DFT results

HSE06 gives a Nb–vacancy defect pair (Nb_Hf–V_O) in monoclinic hafnium oxide (O site surrounded by 4 Hf atoms averaging 2.20 Å away, m_tot(q = +1) = 0 μB, m_tot(q = 0) = 1 μB) (remark: such barriers missed their lab check, and real ones can be far lower) a ΔE_b for electron capture, q = +1 (classical, from potential energy curves along the configuration coordinate) of 0.33 eV and a Marcus activation energy for electron capture by the defect in charge state +1 of 0.30 eV.
HISS gives a Cd–vacancy defect pair (Cd_Ga–V_N) in hexagonal gallium nitride (total spin moment of 0 μB in the +2 charge state and 1 μB in the +1 charge state) (remark: one charge is never the lowest (negative U); from an extrapolated curve; such barriers missed their lab check, and real ones can be far lower) a ΔE_b for electron capture, q = +2 (classical, from potential energy curves along the configuration coordinate) of 1.01 eV.
HISS gives a Sn–Si defect pair (Sn_Si–Siᵢ) in diamond cubic silicon (space group Fd-3m) (total spin moment of 0 μB in the +2 charge state and 1 μB in the +1 charge state) (remark: one charge is never the lowest (negative U); the carrier changes its orbital on the way; from an extrapolated curve; such barriers missed their lab check, and real ones can be far lower) a classical hole trapping barrier from configuration-coordinate potential energy curves, defect charge +1 before capture of 0.24 eV.
DD-r2SCAN predicts that Si-site Ir in β-silicon nitride (space group P6₃/m) (total magnetic moment 1 μB for q = -2 and 0 μB for q = -3, metastable configuration at q = -2) (remark: the spin is unsure; a lower electronic state was found; one vibration describes it poorly; such barriers missed their lab check, and real ones can be far lower) has a ΔE_b for electron capture, q = -2 (classical, from potential energy curves along the configuration coordinate) of 0.80 eV and a Marcus activation energy for electron capture by the defect in charge state -2 of 0.10 eV.
HSE06 predicts that Pd on Si's site in α-quartz SiO2 (space group P3221) (net spin 1 μB at charge +1 and 2 μB at charge 0) (remark: the spin is unsure; a lower state was found; such barriers missed their lab check, and real ones can be far lower) has a classical hole trapping barrier from configuration-coordinate potential energy curves, defect charge 0 before capture of 0.00 eV and a Marcus barrier for hole capture in charge state 0 of 0.00 eV.
HISS predicts that C on O's site in beta-Ga2O3 (space group C2/m) (on the O site with 3 Ga neighbours at a mean 1.87 Å, net spin 0 μB at charge +2 and 1 μB at charge +1, in a metastable form at charge +2) (remark: one charge is never the lowest (negative U); a lower electronic state was found; the host also self-traps holes; such barriers missed their lab check, and real ones can be far lower) has a classical hole trapping barrier from configuration-coordinate potential energy curves, defect charge +1 before capture of 0.04 eV and a Marcus barrier for hole capture in charge state +1 of 0.02 eV.
r2SCAN predicts that C-site F in 4H-silicon carbide (space group P6₃mc) (at the h site of C, total magnetic moment 1 μ_B for q = 0 and 0 μ_B for q = -1, metastable configuration for q = 0) (remark: such barriers missed their lab check, and real ones can be far lower) has a ΔE_b for electron capture, q = 0 (classical, from potential energy curves along the configuration coordinate) of 0.06 eV and a Marcus activation energy for electron capture by the defect in charge state 0 of 0.07 eV.
HISS predicts that O-site Te in monoclinic zirconia (O site with 4 Zr ligands, mean bond length 2.21 Å, net spin moment 1 μB when the charge is +3 and 0 μB when it is +2, metastable geometry at charge +2) (remark: it has rearranged away from the named sites; one charge is never the lowest (negative U); the host also self-traps holes; such barriers missed their lab check, and real ones can be far lower) has a classical hole trapping barrier from configuration-coordinate potential energy curves, defect charge +2 before capture of 0.92 eV and a Marcus barrier for hole capture in charge state +2 of 0.50 eV.
r2SCAN gives a N interstitial in IGZO (space group P2/m) (cation-ordered structure, total magnetic moment 0 μB for q = +3 and 1 μB for q = +2) (remark: a lower electronic state was found; an unsure charge correction; from an extrapolated curve; such barriers missed their lab check, and real ones can be far lower) a ΔE_b for electron capture, q = +3 (classical, from potential energy curves along the configuration coordinate) of 0.05 eV.
r2SCAN gives Si-site Nb in zinc blende SiGe (ordered alloy, total magnetic moment 1 μB for q = 0 and 2 μB for q = -1) (remark: such barriers missed their lab check, and real ones can be far lower) a ΔE_b for electron capture, q = 0 (classical, from potential energy curves along the configuration coordinate) of 2.03 eV, a Marcus activation energy for electron capture by the defect in charge state 0 of 2.14 eV, a classical hole trapping barrier from configuration-coordinate potential energy curves, defect charge -1 before capture of 0.47 eV and a Marcus barrier for hole capture in charge state -1 of 0.41 eV.
HSE06 gives Hf-site Co in HZO (space group Pc) (total spin moment of 4 μB in the -1 charge state and 3 μB in the -2 charge state) (remark: a real capture probably passes through an excited state; from an extrapolated curve; such barriers missed their lab check, and real ones can be far lower) a ΔE_b for electron capture, q = -1 (classical, from potential energy curves along the configuration coordinate) of 1.43 eV.